* Ni (nickel) (#225), free-standing (111) nanofilm (thickness 1 nm), 5 atomic layers: RPBE on rescaled PBEsol geometries (remark: not checked against measurements) excess energy over the bulk crystal (0 K) 0.229 eV/atom, excess energy per nominal surface area (0 K) 1.68 J/m²
* zircon-type ZrSiO4, P substituting for Si paired with N substituting for O, charge -1, spin 1/2, about C1 symmetry, nucleus: O with 1 Si at 1.61 Å and 2 Zr at 2.19 to 2.20 Å, 2.2 Å from the atom with the most spin: HSE (remark: this charge is never the stable one; the sign means little, as η is near 1) quadrupole coupling eQVzz/h of ¹⁷O -2.74 MHz, field-gradient asymmetry η 0.96
* rutile germanium dioxide, Si substituting for Ge paired with N substituting for O, charge 0, spin 1/2, about C2v symmetry, nucleus: N with 1 Si at 1.89 Å and 2 Ge at 1.93 Å, part of the defect and with the most spin: HSE isotropic ¹⁴N hyperfine coupling a 33.9 MHz, axial ¹⁴N hyperfine coupling b (A∥ = a + 2b) 42.2 MHz, quadrupole coupling eQVzz/h of ¹⁴N 3.91 MHz, field-gradient asymmetry η 0.04, net spin on the atom (in its Voronoi cell) 0.894 electrons, net s spin on the atom (in its PAW sphere) 0.024 electrons
* amorphous indium-gallium oxide (1:5 In:Ga), O atom (bonded to 3 Ga; 3.03 Å from the defect) at an O vacancy (charge 0; the missing O was bonded to 1 In and 2 Ga; nearest metals Ga at 1.5 Å, Ga at 1.7 Å, In at 2.2 Å, Ga at 3.5 Å and Ga at 3.6 Å): LAK on r2SCAN geometries (remark: such values missed their lab check; a learned potential made the glass) quadrupole coupling C_Q of ¹⁷O 4.90 MHz
* commensurately strained Al0.25Ga0.75As on (001) GaAs, Al atom (bonded to 1 Ga at 2.39 Å and 3 As at 2.46 to 2.47 Å; bonded to the added Ga; 3.5 Å into the Al0.25Ga0.75As from the interface) at Ga on As's site (charge -2; 5.0 Å into the Al0.25Ga0.75As from the interface) in a stack: HSE (remark: one small model of the interface; the alloy is an ordered stand-in) intrinsic-atomic-orbital (IAO) charge of Al (ground state) 0.22 e
* InGaZnO4 (IGZO) (#10), Zn vacancy defect paired with Mg substituting for Zn, with its cations ordered, net spin 1 μB at charge +1 and 0 μB at charge 0: r²SCAN (remark: one charge is never the lowest (negative U); the spin is unsure; such values missed their lab check) effective phonon energy (charge +1, along the +1/0 configuration coordinate) 24 meV, relaxation energy (charge 0, from the geometry of charge +1) 1.30 eV, Huang Rhys factor (charge 0, from the geometry of charge +1) 42, effective phonon energy (charge 0, along the +1/0 configuration coordinate) 27 meV
* α-cristobalite SiO2(101) slab bearing 4.9 single silanols (≡Si-OH) per square nanometer of surface, band of the rock of CH3 bonded to N (mixed with the antisymmetric deformation of CH3 bonded to N; the highest in wavenumber of 3 such; 3 modes per cell) at the reacting site after the step Ge-O-H* + Hf(NMe2)4 → Ge-O-Hf(NMe2)3* + HNMe2 (earlier: GeCl4 binds at O-H and loses Cl as HCl, then H2O replaces the grafted group's Cl with OH, releasing HCl (three times)), 1.6 nm² cell: rev-vdW-DF2 (remark: not checked against measurements; the product may have lower forms) infrared intensity (per cell, field normal to the surface) 19 km/mol
* gas-phase ligand exchange SiH2I2 + SiH2I2 → SiHI3 + SiH3I: ωB97M-V//ωB97X-D3(BJ) (remark: not checked against measurements) activation enthalpy at 298 K (from separated reactants, singlet path) 169.5 kJ/mol
* reaction Rh(EtCp)(chd)* → Rh(cyclo[C(CHCH3)CHCHCHCH])(chd)* + H* on Rh(211) precovered with 7.9 O per nm², 1.78 nm² cell, chd: 1,3-cyclohexadiene: RPBE//rev-vdW-DF2 (remark: the layer rearranges into a higher form than its reference, and a lower one may exist; it binds differently on the clean surface) energy of the transition state less that on the clean surface, both relative to the gas 2.17 eV
* NaTaO3 perovskite, (111) film at +2% biaxial strain, space group P21/c, pseudocubic axes a ≤ b ≤ c: LDA (remark: not checked against measurements) lattice constant a 3.875 Å, lattice constant b 3.875 Å, lattice constant c 3.887 Å, volume per formula unit 58.32 Å³, mean bond angle at the anions that join octahedra 157.3 degrees, largest deviation of a cell angle from 90° 1.4 degrees
* one Se atom on free-standing graphene with a divacancy whose 4 rim atoms each carry one H: rev-vdW-DF2 on r2SCAN+rVV10 geometries (remark: r2SCAN+rVV10 missed the one such barrier measured; the atom probably desorbs more easily than it passes; partly strain, at r2SCAN+rVV10's lattice constant) barrier to pass through the sheet from where it lands 1.96 eV
* surface reaction NH3(ads) + Cl(ads) → NH2(ads) + HCl(ads) on Al/Ru-terminated RuAl(110): RPBE//rev-vdW-DF2 activation barrier from the separately adsorbed reactants 1.64 eV